ωB97M-V//r2SCAN+rVV10 gives the reaction RuCpEt(CO)2 → Ru(C5H5)Et(CO)* + CO (RuCpEt(CO)2 = dicarbonyl(cyclopentadienyl)(ethyl)ruthenium) at a full inhibitor layer of acetic acid (bound by AcOH + OH* → C2H3O2* + H2O; 3.4 per nm²), less one molecule per cell, on amorphous SiO2 with 4.1 OH/nm² (1.45 nm² cell) (remark: not checked against measurements; an unconfirmed saddle; one patch of a glass that a learned potential made; the slab has a lower form) a transition-state energy (relative to the separated reactants) of 1.29 eV, an activation barrier (from the adsorbed state) of 2.09 eV and a shift of the transition-state energy by the inhibitor (inhibited less uninhibited surface, each at its best site) of 0.19 eV.